DFT results

Within MS0, Sn_Bi in BiInMg2 in P4/mmm (1 out of 8) (remark: doubtful: it includes the strain energy of another functional's geometry) is found to have a substitution energy of 0.00 eV.